Task: estimate the LDA result for the (11-20) surface of hcp Y [P63/mmc] (9.0 Å film) (remark: doubtful: it includes the strain energy of another functional's geometry).
Answer: surface energy 1.17 J m⁻²

Q: What does GGA-PBE give for MgZn3O4 [Amm2] (remark: doubtful)?
A: The orientationally averaged electronic relative permittivity ε$_{r}$,∞ is 4.149.

Task: estimate the GGA-PBE result for the (11$\bar{2}$0) face of hexagonal WTaN$_{2}$ [P$\bar{6}$m2] (4.4 Å film).
Answer: N(E) within ~0.2 eV of E$_{F}$ 0.862 states/eV per atom

Q: What does r²SCAN give for a platinum-on-rhodium substitution (PtRh) in ThCr2Si2-type Rh$_{2}$BaAs$_{2}$ (10% Pt)?
A: The cell length a is 4.062 Å, the c-axis length is 13.02 Å, the average nearest-neighbor distance at the 4-coordinate dopant site is 2.516 Å and the atomic volume change ΔΩ/Ω$_{0}$ is 0.350 %.